the reaction H2* → 2 H* on Ni/Si-terminated NiSi(111) precovered with 2.6 Si per nm² (1.16 nm² cell) was studied in r2SCAN+rVV10//rev-vdW-DF2 (remark: not checked against measurements), where its reaction energy (each species adsorbed separately) equals -0.83 eV.

A C atom (in C6H18HfN3; bonded to 3 H and N; one of 6 alike) of reacted Hf(NMe2)4 (split into C6H18HfN3 (on Mo and O) and C2H6N (on Mo)) on Mo(110)-(2×1) with 0.5 ML of O in threefold hollow sites (adsorbed at an areal density of 0.89/nm²) was studied in r2SCAN on r2SCAN+rVV10 geometries (remark: other products may be lower), where its Bader charge of C (ground state) equals 0.30 e, its Bader charge of C (with the core hole, counting its charge) equals -0.79 e, its adsorbate's gain of Bader electrons with the core hole (which overstates the charge transfer) equals 0.45 and its range of the initial-state C 1s shifts over the like atoms (highest less lowest) equals 0.38 eV.

perovskite SrTiO3 with 1 La for Sr and 1 Al for Ti in 4 formula units (lowest arrangement found, (111) film clamped to the lattice of SrRuO3, space group P1, pseudocubic axes a ≤ b ≤ c, single domain at 0 K and fixed strain) was studied in LDA (remark: the same calculation in r2SCAN+rVV10 missed its lab check; functionals disagree on how polar it is; for one orientation of the dopants; the cell is polar, so this may be a frozen ferroelectric's response; omits the quantum motion that keeps real SrTiO3 non-polar), where its lowest principal static permittivity equals 60.7, its middle principal static permittivity equals 98.7 and its highest principal static permittivity equals 183.

wurtzite ZnO with Li on 8.33% of the cation sites and Al on 8.33% of the cation sites (stress-free, one quasi-random Zn40Li4Al4O48 cell, single domain) was studied in r²SCAN (remark: not checked against measurements), where its elastic constant C11 equals 197 GPa, its elastic constant C12 equals 114 GPa, its elastic constant C13 equals 97 GPa, its elastic constant C33 equals 192 GPa and its elastic constant C44 equals 39 GPa.

An O atom (in HO2; bonded to O, and to Si of the surface; accepting an H bond from O) of reacted O3 (split into OH (with H from the slab, on Si) and HO2 (with H from the slab, on Si)) on H/4H-SiC(0001) (1 ML, atop Si) (adsorbed at an areal density of 1.02/nm²) was studied in r2SCAN ΔSCF on r2SCAN+rVV10 geometries (remark: other products may be lower; less sure, as electrons probably drifted into a level that the hole pulls down), where its core-level O 1s binding energy (from the vacuum level of the adsorbate-free surface, calibrated to one measured line) equals 538.17 eV.

Within PBE0-D3(BJ)//ωB97X-D3(BJ), the reaction SnFI<sub>2</sub>(g) → SnI<sub>2</sub>(g) + F(g) (remark: not checked against measurements) is found to have a bond dissociation energy at 0 K of 3.10 eV.

Within r2SCAN+rVV10, the band of the N-H stretch of NH bonded to two Si (one mode per cell) at the reacting site before the step N-HfCl3* + NH3 → N-HfCl2(NH2)* + HCl (earlier: HfCl4 binds at N-H and loses Cl as HCl) on NH<sub>2</sub>/NH-terminated β-Si<sub>3</sub>N<sub>4</sub>(0001) (6.0 NH<sub>2</sub> nm⁻², 6.0 NH nm⁻²) (simulation cell of 1.5 nm²) is found to have a mean length of the stretching bonds of 1.014 Å and a Cartesian force constant between the bond's two atoms (along the bond) of 40.6 eV/Å².

dissociative ionization of gaseous SiFCl into SiCl + F⁺ + 2 e⁻ by electron impact was studied in B2GP-PLYP-D3(BJ)//ωB97X-D3(BJ) (remark: not checked against measurements), where its thermochemical threshold energy at 0 K equals 23.65 eV.

the gas-phase ion-pair formation e⁻ + RhCp(py) → RhCp⁻ + pyridine⁺ + e⁻ (py: pyridine) was studied in PBE0-D3(BJ)//ωB97X-D3(BJ) (remark: not checked against measurements), where its thermochemical threshold energy at 0 K equals 10.35 eV.

An O atom (bonded to 1 Ga and 2 Zn at 1.84 to 1.95 Å) in amorphous In-Ga-Zn oxide (In:Ga:Zn = 2:2:1) (defect-free, quenched sample 5) was studied in r2SCAN with semicore states (remark: such values missed their lab check; a learned potential made the glass; the sign means little, as η is near 1), where its quadrupole coupling C_Q of ¹⁷O equals -3.50 MHz.

Within r2SCAN-D4/SMD//B3LYP-D4, the aqueous cleavage of the Si-P bond of SiH2(OH)-PH2 (a cluster model of phosphorus-doped silicon) by F⁻ (with 3 extra explicit water molecules and 1 M etchant, via an associative route) (remark: this method missed its lab check; the change with temperature is unreliable) is found to have a log10 of the Eyring rate per bond in s⁻¹ (80 °C, 1 mol/L of etchant) of 5.7.

C incorporated on the O sublattice neighboring C incorporated on the O sublattice in monoclinic ZrO<sub>2</sub> in P2<sub>1</sub>/c, #14 (charge -2, at a 4-fold site of O and a 3-fold site of O, C1 symmetry, atom: the other of the defect's two C, with 1 C, 4 Zr and 1 O as neighbours) was studied in r²SCAN, where its on-site force constant (stiffest axis, with all other atoms held) equals 29.3 eV/Å², its on-site force constant (middle axis, with all other atoms held) equals 23.0 eV/Å² and its on-site force constant (softest axis, with all other atoms held) equals 7.69 eV/Å².

Within r2SCAN+rVV10, the reaction MoOCl4 → MoOCl3* + Cl* (dissociative adsorption) on adsorbate-free Al(111) (surface supercell of 1.10 nm²) (remark: not checked against measurements) is found to have a reaction energy (from the separated reactants to the product) of -3.17 eV.

Within HSE06 ΔSCF on r2SCAN+rVV10 geometries, a C atom (in C3H9Si; bonded to 3 H and Si; one of 3 alike) of the adsorbed product of the step SiMe3(NMe2) → SiMe3* + NMe2* on bare GaAs(110) (coverage 0.74 per nm²) (remark: its lab check passed, but had no case like this; the product may have lower forms) is found to have a core-level C 1s binding energy (from the vacuum level of the adsorbate-free surface, calibrated to one measured line) of 288.96 eV.

the reaction Rh(C2H4)2(acac)(g) + 18 O3(g) → Rh(s) + 9 CO2(g) + 11/2 H2(g) + 18 O2(g) + 2 H2O(g) (acac: acetylacetonate) was studied in rev-vdW-DF2 (remark: this method missed its lab check, putting depositions too far uphill), where its electronic reaction energy equals -59.52 eV, its reaction free energy with each gas at 1 bar (200 °C) equals -70.24 eV, its reaction free energy with each gas at 1 bar (300 °C) equals -72.33 eV and its reaction free energy with each gas at 1 bar (400 °C) equals -74.39 eV.

Within r2SCAN-D4//PBE0-D3(BJ), the gas-phase reaction Se(NHtBu)2 → Se(NHtBu) + NHtBu (remark: not checked against measurements) is found to have a bond dissociation enthalpy at 298 K of 184.6 kJ/mol.

A metal with a share of the trapped electrons at interstitial H (charge -1; with two electrons trapped on metals) in amorphous form of InGaZnO<sub>4</sub> was studied in LAK on r2SCAN geometries (remark: such values missed their lab check, which had only other elements; a learned potential made the glass; some sites may ionize in a larger cell; some sites aren't minima in HSE06; most sites include a lasting rearrangement of the glass; most sites are probably less stable than at charge +1), where its size of the quadrupole coupling C_Q of ¹¹⁵In (mean over the 32 sites where it's bonded to 4 O) equals 276 MHz and its size of the quadrupole coupling C_Q of ¹¹⁵In (mean over the 14 sites where it's bonded to 5 O) equals 215 MHz.

Anti-site disordering in Ni<sub>2</sub>Al<sub>3</sub> in P-3m1, #164 (long-range atomic order 0.75, ordered limit 1, random limit 0) was studied in LDA on PBEsol geometries, where its density of states at the Fermi level equals 0.34 states/(eV atom) and its energy above the perfect crystal equals 0.159 eV/atom.

Within r2SCAN+rVV10 with PBEsol's Born charges and ε∞, anatase TiO2 with 1 Si for Ti in 8 formula units ((001) film at -2% biaxial strain, space group P-42m, the ideal anatase cell's axes a ≤ b, single domain at 0 K and fixed strain) (remark: this method missed its lab check; its symmetry isn't settled) is found to have a mean static permittivity of 29.7, a static permittivity normal to the film of 25.6, a static permittivity along a of 31.8, a static permittivity along b of 31.8 and a static permittivity along c of 25.6.

a shorted capacitor of polar (Pca21) Hf0.5Zr0.5O2 (001) between IrAl(110) electrodes (8 cation planes thick, ordered alloy, CsCl-type IrAl strained to fit the film, abrupt single-domain model, polarization counted from cubic fluorite, polarized from bottom to top, with one O vacancy in the outermost layer at the bottom interface, one per 79 Å², neutral cell, planes counted from the interface that the polarization points away from) was studied in r2SCAN+rVV10 (remark: not checked against measurements), where its defect-induced band shift relative to the Fermi level in cation plane 1 equals -0.02 eV, its defect-induced band shift relative to the Fermi level in cation plane 2 equals -0.06 eV, its defect-induced band shift relative to the Fermi level in cation plane 3 equals -0.01 eV, its defect-induced band shift relative to the Fermi level in cation plane 4 equals 0.00 eV, its defect-induced band shift relative to the Fermi level in cation plane 5 equals 0.00 eV and its defect-induced band shift relative to the Fermi level in cation plane 6 equals 0.00 eV.

hexagonal LaGaO<sub>3</sub> with 4H stacking (unstressed) was studied in LDA (remark: not checked against measurements; the 4H hexagonal cell's phonons weren't tested), where its energy relative to the perovskite phase equals 441.2 meV per formula unit.

The etch reaction CuCl2(s) + 2 HCOOH(g) → Cu(HCOO)2(g) + 2 HCl(g) of bulk CuCl2 in C2/m was studied in r2SCAN+rVV10, where its overall reaction energy per atom removed equals 2.16 eV.

Within r2SCAN on r2SCAN+rVV10 geometries, one CO molecule in non-crystalline SiOCN with 11 atom % H (represented by Si<sub>40</sub>O<sub>40</sub>N<sub>18</sub>C<sub>10</sub>H<sub>14</sub>) (at one cell's bottleneck, in a ring of 9 Si, 3 C, 3 N and 3 O atoms, centred 2.23 Å from the nearest atom of the undisturbed glass, closest contact O to H 2.38 Å) (remark: not checked against measurements; the glass is a bond-switching model; for the intact gas, which may also react with the glass; the barrier is only a lower bound for its path) is found to have a barrier to permeation (highest point of the easiest path through the glass, relative to the free gas) of 0.95 eV and a barrier to diffusion (highest point of the easiest path through the glass, relative to the lowest site) of 1.07 eV.

Within r2SCAN+rVV10, the reaction In(CH3)3(g) + H* → In(CH3)2* + CH4(g) (exchange with a surface group; the molecule's C atom bonds to the surface group's H atom, and the rest of the molecule stays on the surface) at a surface Ga atom on H-terminated GaN(0001) (3/4 ML H, 1.05 nm² supercell) (remark: not checked against measurements; other bonds change too; the product isn't quite the equation's) is found to have a reverse barrier (from the adsorbed products) of 0.96 eV.